DFT results

isolated neutral La–W diatomic system, lowest-energy electronic solution found, interaction potential in units of the bare nucleus–nucleus Coulomb energy by scalar-relativistic r2SCAN (remark: not checked against measurements) => V(r)/[Z₁Z₂e²/(4πε₀r)] at a separation of 0.4 Å 0.0576, V(r)/[Z₁Z₂e²/(4πε₀r)] at a separation of 0.45 Å 0.0448, V(r)/[Z₁Z₂e²/(4πε₀r)] at a separation of 0.5 Å 0.0357, V(r)/[Z₁Z₂e²/(4πε₀r)] at a separation of 0.6 Å 0.0235, V(r)/[Z₁Z₂e²/(4πε₀r)] at a separation of 0.7 Å 0.0156, V(r)/[Z₁Z₂e²/(4πε₀r)] at a separation of 0.8 Å 0.0106
isolated neutral O–Mg diatomic system, lowest-energy electronic solution found, interaction potential in units of the bare nucleus–nucleus Coulomb energy by scalar-relativistic r2SCAN (remark: not checked against measurements) => V(r)/[Z₁Z₂e²/(4πε₀r)] at a separation of 1.3 Å 0.00235, V(r)/[Z₁Z₂e²/(4πε₀r)] at a separation of 1.4 Å -0.000181, V(r)/[Z₁Z₂e²/(4πε₀r)] at a separation of 1.5 Å -0.00183
isolated neutral He–Ti diatomic system, lowest-energy electronic solution found, interaction potential in units of the bare nucleus–nucleus Coulomb energy by scalar-relativistic r2SCAN (remark: not checked against measurements) => V(r)/[Z₁Z₂e²/(4πε₀r)] at a separation of 0.05 Å 0.705, V(r)/[Z₁Z₂e²/(4πε₀r)] at a separation of 0.07 Å 0.628, V(r)/[Z₁Z₂e²/(4πε₀r)] at a separation of 0.1 Å 0.534, V(r)/[Z₁Z₂e²/(4πε₀r)] at a separation of 0.125 Å 0.472, V(r)/[Z₁Z₂e²/(4πε₀r)] at a separation of 0.15 Å 0.422, V(r)/[Z₁Z₂e²/(4πε₀r)] at a separation of 0.2 Å 0.345
isolated neutral P–Au diatomic system, lowest-energy electronic solution found, interaction potential in units of the bare nucleus–nucleus Coulomb energy by scalar-relativistic r2SCAN (remark: not checked against measurements) => V(r)/[Z₁Z₂e²/(4πε₀r)] at a separation of 0.6 Å 0.0329, V(r)/[Z₁Z₂e²/(4πε₀r)] at a separation of 0.7 Å 0.0228, V(r)/[Z₁Z₂e²/(4πε₀r)] at a separation of 0.8 Å 0.0161, V(r)/[Z₁Z₂e²/(4πε₀r)] at a separation of 0.9 Å 0.0111, V(r)/[Z₁Z₂e²/(4πε₀r)] at a separation of 1 Å 0.00762, V(r)/[Z₁Z₂e²/(4πε₀r)] at a separation of 1.1 Å 0.00516
an isolated pair of neutral Ar and Br atoms, lowest electronic state found, the interaction energy over the bare nuclei's repulsion by scalar-relativistic r2SCAN (remark: not checked against measurements) => V(r)/[Z₁Z₂e²/(4πε₀r)] at a separation of 1.8 Å 0.00132, V(r)/[Z₁Z₂e²/(4πε₀r)] at a separation of 2 Å 0.000714, V(r)/[Z₁Z₂e²/(4πε₀r)] at a separation of 2.2 Å 0.000364, V(r)/[Z₁Z₂e²/(4πε₀r)] at a separation of 2.4 Å 0.000172, V(r)/[Z₁Z₂e²/(4πε₀r)] at a separation of 2.6 Å 7.2e-05, V(r)/[Z₁Z₂e²/(4πε₀r)] at a separation of 2.8 Å 2.27e-05
isolated neutral P–K diatomic system, lowest-energy electronic solution found, interaction potential in units of the bare nucleus–nucleus Coulomb energy by scalar-relativistic r2SCAN (remark: not checked against measurements) => V(r)/[Z₁Z₂e²/(4πε₀r)] at a separation of 0.45 Å 0.101, V(r)/[Z₁Z₂e²/(4πε₀r)] at a separation of 0.5 Å 0.0842, V(r)/[Z₁Z₂e²/(4πε₀r)] at a separation of 0.6 Å 0.0612, V(r)/[Z₁Z₂e²/(4πε₀r)] at a separation of 0.7 Å 0.0470, V(r)/[Z₁Z₂e²/(4πε₀r)] at a separation of 0.8 Å 0.0367, V(r)/[Z₁Z₂e²/(4πε₀r)] at a separation of 0.9 Å 0.0280
isolated neutral Ru–Os diatomic system, lowest-energy electronic solution found, interaction potential in units of the bare nucleus–nucleus Coulomb energy by scalar-relativistic r2SCAN (remark: not checked against measurements; lacks spin-orbit coupling, which matters here) => V(r)/[Z₁Z₂e²/(4πε₀r)] at a separation of 1.1 Å 0.00317, V(r)/[Z₁Z₂e²/(4πε₀r)] at a separation of 1.2 Å 0.00204, V(r)/[Z₁Z₂e²/(4πε₀r)] at a separation of 1.3 Å 0.00127, V(r)/[Z₁Z₂e²/(4πε₀r)] at a separation of 1.4 Å 0.000747, V(r)/[Z₁Z₂e²/(4πε₀r)] at a separation of 1.5 Å 0.000401, V(r)/[Z₁Z₂e²/(4πε₀r)] at a separation of 1.6 Å 0.000176
isolated neutral Kr–Rb diatomic system, lowest-energy electronic solution found, interaction potential in units of the bare nucleus–nucleus Coulomb energy by scalar-relativistic r2SCAN (remark: not checked against measurements) => V(r)/[Z₁Z₂e²/(4πε₀r)] at a separation of 3.5 Å 1.22e-05, V(r)/[Z₁Z₂e²/(4πε₀r)] at a separation of 3.75 Å 6.94e-06